Calculated properties

formula, system, method, bond length B-N (the shortest at the defect) [Å]
AlN, "pair made of a Ca-for-Al substitution and a B-for-Al substitution, C1-symmetric defect with net charge +1", PBEsol at r2SCAN's lattice, 1.452